First-principles data

| compound | symmetry | functional | ratio of bulk modulus to shear modulus | speed of longitudinal sound waves [km s⁻¹] | shear sound velocity [km s⁻¹] | average acoustic velocity [km s⁻¹] | θD [K] | minimum lattice contribution to the thermal conductivity [W/m-K] |
|---|---|---|---|---|---|---|---|---|
| monoclinic CoMn2SiO4 | #8 | r2SCAN+U | 3.56 | 5.71 | 2.58 | 2.91 | 376 | 1.1 |
| rhombohedral Ba2La2CoTe2O12 | #148 | r2SCAN+U | 2.02 | 5.16 | 2.81 | 3.14 | 390 | 1.0 |